Simulation summary

Compound	Space group	System	Theory	Mean EB(Te 3d5/2) with the core hole included [eV]	Maximum Te 3d5/2 BE difference between sites [eV]
Al2ZrTe4Cl2	P-3m1	element: Te	r²SCAN, with a core hole	573.23	2.28